{"compound": "hexagonal NbGe2", "space_group": "P6222", "method": "r2SCAN meta-GGA", "formation energy [eV/atom]": -0.33, "experiment": "formation enthalpy -87.1 kJ/mol (hexagonal, 298 K, derived from disproportionation temperature and thermodynamic data)"}
{"compound": "orthorhombic Sr2CaSb2", "space_group": "Ibam", "method": "r2SCAN+rVV10", "formation energy [eV/atom]": -1.19}
{"compound": "orthorhombic LaIrIn2", "space_group": "Cmcm", "method": "DFT (PBEsol)", "density [g/cm³]": 10.28, "energy above competing phases [meV/atom]": -16, "states at Fermi level [per eV per atom]": 0.50}
{"compound": "orthorhombic V2B3", "space_group": "Cmcm", "method": "r2SCAN meta-GGA", "phonon-limited resistivity at 300 K along the best direction in r2SCAN, with any correction for spin-orbit coupling [μΩ cm]": 10.66}
{"compound": "cubic TaNi4Al3", "space_group": "Im-3m", "system": "(211) surface plane, non-spin-polarized", "method": "r2SCAN meta-GGA", "work function [eV]": 4.59}
{"compound": "4H-Ba0.5Sr0.5MnO3", "system": "(10-11) surface plane", "method": "r2SCAN+U", "surface energy [J/m2]": 1.18}
{"compound": "orthorhombic InAl2N3", "space_group": "Cmc21", "method": "r2SCAN meta-GGA", "electronic permittivity": 5.06, "lowest optical vibration at Γ [cm⁻¹]": 132, "highest vibration at Γ, with the longitudinal shift [cm⁻¹]": 845, "mean frequency of the polar vibrations [cm⁻¹]": 409}
{"compound": "rhombohedral Sc2VCo3", "space_group": "R-3m", "method": "phonons alone in r2SCAN, at 300 K", "mean free path of electrons at 300 K in r2SCAN [nm]": 6.3}
{"compound": "cubic Tb2RhIr", "space_group": "Fm-3m", "method": "r2SCAN, with independent particles", "film's extinction coefficient k at 193 nm": 2.20, "film's refractive index n at 193 nm": 1.78, "thickness for an optical density of 3 at 193 nm [nm]": 49}
{"compound": "orthorhombic FePd5", "space_group": "Cmmm", "method": "r2SCAN meta-GGA", "width of the hyperbolic range of photon energy [eV]": 0.00, "chroma C*": 2, "lightness L*": 86.8, "redness a*": 0.00, "yellowness b*": 2, "least plasma energy over polarisations [eV]": 5.21}
{"compound": "CuHg2BSe4", "space_group": "I-4", "method": "r2SCAN+rVV10", "formation energy [eV/atom]": -0.20}
{"compound": "tetragonal Fe7Ga", "space_group": "P4/mmm", "method": "r2SCAN+rVV10", "volume [Å³/atom]": 11.7}
{"compound": "CaAu", "space_group": "Cmcm", "system": "(010) surface", "method": "r2SCAN+rVV10", "surface energy [J/m2]": 0.75}
{"compound": "tetragonal Ta2Te", "space_group": "P4/nmm", "method": "linear response in PBEsol, with spin-orbit coupling", "electron-phonon coupling λ, with spin-orbit coupling": 0.63}
{"compound": "chalcopyrite ZnGeP2", "method": "HSEsol", "calculated band gap [eV]": 1.80, "experiment": "band gap 2.2 eV (chalcopyrite, 298 K)"}
{"compound": "orthorhombic ordered Mg0.5Zn0.5S", "space_group": "Pna21", "system": "carriers: electrons", "method": "full matrix elements in PBEsol, on HSE06's bands", "electron mobility from full matrix elements [cm²/(V s)]": 280}